{"formula": "amorphous In-Ga oxide (In:Ga = 1:1)", "case": "O atom (neighbours Ga at 1.88 Å (which has 5 O), Ga at 1.89 Å (4 O), In at 2.17 Å (5 O)), defect-free, quenched sample 1, 1 eV broadening, energy scale calibrated to ZnO's measured peak", "xc": "r2SCAN with a full core hole", "remark": "such values missed their lab check; a learned potential made the glass", "onset of the O K-edge absorption (where the cross-section reaches 0.25 Mb) [eV]": 532.24, "centroid of the O K-edge absorption (over 528 to 548 eV) [eV]": 538.86, "peak energy of the O K-edge absorption (1st of 4 peaks) [eV]": 534.7, "peak energy of the O K-edge absorption (2nd of 4 peaks) [eV]": 537.9, "peak energy of the O K-edge absorption (3rd of 4 peaks) [eV]": 544.6, "peak energy of the O K-edge absorption (4th of 4 peaks) [eV]": 546.3}
{"formula": "c-silicon", "case": "zinc interstitial, charge 0, atom: Zn with 10 Si at 2.45 to 2.77 Å, part of the defect", "xc": "HSE06 ΔSCF on r2SCAN geometries", "remark": "such values missed their lab check, which had only other elements; one k-point can split like atoms by about 0.3 eV", "core-level Zn 2p binding-energy shift (relative to Zn on Si's site at charge -2) [eV]": 1.76}
{"formula": "a-GaZnO (Ga:Zn = 1:2)", "case": "O atom (bonded to 1 Ga and 3 Zn at 1.85 to 2.17 Å), no defects, quench #2", "xc": "r2SCAN with semicore states", "remark": "such values missed their lab check; a learned potential made the glass", "quadrupole coupling C_Q of ¹⁷O [MHz]": 2.39}
{"formula": "lone Li adatom on a suspended 1H-MoS2 sheet, one layer thick, with a 21.8° tilt boundary of pentagons and heptagons with S-S bonds", "xc": "r2SCAN+rVV10", "remark": "not checked against measurements", "barrier to pass through the sheet from where it lands [eV]": 1.15}
{"formula": "bare (0001) face of ruthenium", "case": "(1-ethyl-1,4-cyclohexadiene)(ethylbenzene)ruthenium adsorbed on a full inhibitor layer of bis(dimethylamino)dimethylsilane (bound by SiMe2(NMe2)2 → SiC6H17N2* + ½ H2; 1.9 per nm²), less one molecule per cell,, surface cell area 1.57 nm², p = 10 Pa", "xc": "transition-state theory on r2SCAN+rVV10", "remark": "not checked against measurements; with estimated vibrations", "log10 of the equilibrium fractional coverage by the intact molecule, ignoring reactions (250 °C)": 0.0}
{"formula": "gaseous VBr", "case": "name: vanadium monobromide", "xc": "ωB97M-V//ωB97X-D3(BJ)", "remark": "not checked against measurements", "adiabatic ionization energy [eV]": 7.38, "vertical electron affinity [eV]": 1.16}
{"formula": "thermal ALD of TiSi2 on silicon-terminated TiSi2(111) (C54 structure) with TiI4 as the precursor followed by Si3H8 as the co-reactant", "case": "doses: 10 Pa for 2 s then 100 Pa for 10 s, with 5 s purges", "xc": "a mean-field microkinetic model on r2SCAN+rVV10//rev-vdW-DF2 (worse than guessing on published processes)", "remark": "this model missed its lab check; saturation is unsure, as dense layers rebuild the surface; no growth of TiSi2; that may be false, as this functional puts deposition too far uphill", "net Si growth per cycle (100 °C) [atoms/nm²]": 0.00, "net Ti growth per cycle (100 °C) [atoms/nm²]": 0.00, "net Si growth per cycle (200 °C) [atoms/nm²]": 0.0056, "net Ti growth per cycle (200 °C) [atoms/nm²]": 0.00, "net Si growth per cycle (300 °C) [atoms/nm²]": 0.021, "net Ti growth per cycle (300 °C) [atoms/nm²]": 0.010}
{"formula": "H2 adsorbate on Rh(111) precovered with acetylacetonate (acac) at an areal density of 1.3 nm⁻²", "case": "1.57 nm² cell, acac: acetylacetonate", "xc": "r2SCAN+rVV10//rev-vdW-DF2", "remark": "the same calculation in rev-vdW-DF2 missed its lab check on clean surfaces; it may split as it lands; the slab's lower magnetic state isn't used; the clean surface's cell may differ in width", "change in adsorption energy from the clean surface (positive if weaker) [eV]": 0.01}
{"formula": "(110) facet of RhAl, Al/Rh-terminated, with adsorbed CH3", "case": "A = 1.01 nm²", "xc": "optB88-vdW//rev-vdW-DF2", "remark": "not checked against measurements", "mean adsorption energy per adsorbate (negative if bound) (9.9 per nm²) [eV]": -1.56, "mean adsorption energy per adsorbate (negative if bound) (10.9 per nm²) [eV]": -1.37}
{"formula": "B–Cs pair (neutral atoms, isolated)", "case": "for the lowest-energy unrestricted determinant found", "xc": "scalar-relativistic Hartree-Fock", "remark": "the basis may hold a barely bound electron too tightly; unlike r2SCAN's", "net number of unpaired spins (0.15 Å apart)": 2}
{"formula": "gas-phase dissociation GeCl2(OMe2)⁻ (in loosely held pieces) → GeCl(OMe2) + Cl⁻", "xc": "ωB97M-V//ωB97X-D3(BJ)", "remark": "not checked against measurements", "dissociation energy at 0 K [eV]": 1.59}
{"formula": "anatase TiO2 (110) (bulk I41/amd, free-standing slab, 10 cation layers)", "case": "before adsorption", "xc": "HSE06 on r2SCAN+rVV10 geometries", "remark": "not checked against measurements", "surface energy (mean of both faces) [J/m²]": 1.22, "magnitude of the difference between its faces' vacuum levels [eV]": 0.00}
{"formula": "Ca/Zr co-doped zinc-blende GaN (16.7% Ca and 16.7% Zr, as fractions of cation sites)", "case": "zero stress, one Ga32Ca8Zr8N48 special quasirandom structure (SQS)", "xc": "r2SCAN+rVV10", "remark": "the same calculation in HSE06 missed its lab check", "calculated band gap (counting any defect levels) [eV]": 1.85}
{"formula": "Si:Sn (Fd-3m, [Sn] = 2.3×10²⁰ cm⁻³, 0.463% of Si sites)", "case": "periodic dopants in the neutral charge state, lattice vectors of the r2SCAN-relaxed undoped host, spin-orbit effects omitted", "xc": "LAK on r2SCAN geometries", "remark": "not checked against measurements", "number of free carriers per dopant in the host's bands": 0.00}
{"formula": "O loss from MoOCl3⁺ to give MoCl3⁺ in the gas phase", "xc": "ωB97M-V//ωB97X-D3(BJ)", "remark": "not checked against measurements", "dissociation energy at 0 K [eV]": 6.07}
{"formula": "amorphous silicon oxycarbide with 9% C and no H (modelled as Si42C10O64)", "case": "reaction Si-O + H2O → Si-OH + H-O of one molecule with one Si-O bond, at one 1.63 Å bond picked as typical, with the attacked Si bonded to 3 O and 1 C, and the leaving O to 2 Si at an angle of 139° to the bond", "xc": "r2SCAN+rVV10", "remark": "barely checked against measurements; the glass is a bond-switching model; other bonds change too; probably about 0.2 eV too low, to judge by coupled cluster on molecules; the highest of 3 saddles", "transition-state energy (relative to the free gas and the empty glass) [eV]": 1.92}